Formula, Symmetry, Case, Method, Remark, Result
K2LiScCl6 (potassium lithium scandium chloride), No. 87, -, PBEsol, -, E_f -2.10 eV/atom
Zr2CrN3 (zirconium chromium nitride), No. 71, "(010) facet, 9.0 Å thick film", HSE06, -, D(E) averaged from about 0.2 eV below to about 0.2 eV above E_F 0.203 states/eV per atom; highest spin moment of any atom 3.237 Bohr magnetons
α-VIr, -, -, LDA, -, D(E) averaged from about 0.2 eV below to about 0.2 eV above E_F 0.666 states/eV per atom; mean Fermi velocity ⟨v_F⟩ 2.740 10⁵ m/s
rock-salt ScSe, No. 225, "lutetium atom occupying a scandium lattice site (Lu_Sc), 1-in-16 replacement", rev-vdW-DF2, doubtful: it includes the strain energy of another functional's geometry, energy of substitution 0.20 eV
ScAl3N4 (scandium aluminum nitride), No. 215, -, r2SCAN, -, atomic volume 11.4 A^3/atom
D03 Mg3Y, -, "neutral missing yttrium atom (v_Y), periodic cell with 32 atoms", LDA, -, D(E) averaged from about 0.4 eV below to about 0.4 eV above E_F 0.531 states/eV per atom
ZrTi2VS8 (zirconium titanium vanadium sulfide), No. 2, -, LDA, -, D(E) averaged from about 0.4 eV below to about 0.4 eV above E_F 0.406 states/eV per atom; spin polarization near the Fermi level 53.33 %; highest spin moment of any atom 1.137 Bohr magnetons
La2ZnIn, P4/mmm, -, vdW-DF2, -, D(E) averaged from about 0.2 eV below to about 0.2 eV above E_F 1.006 states/eV per atom; mean Fermi velocity ⟨v_F⟩ 2.644 10⁵ m/s
intermetallic SrAu4CuGa2 (10-10) surface, No. 166, 6.3 Å thick film, r2SCAN, -, calculated band-gap energy 0.00 eV
intermetallic Pt5Al (110) surface, No. 123, 9.8 Å thick film, MACE-MPA-0 (machine-learned potential), -, specific surface energy 1.80 J m⁻²
intermetallic ZrTiZn4, No. 216, "neutral missing zinc atom (v_Zn), periodic cell with 24 atoms", r2SCAN+D3(BJ), doubtful, net spin magnetisation per cell 9.981 Bohr magnetons
In2Se3S2, No. 8, -, rev-vdW-DF2, -, atomic volume 25.9 A^3/atom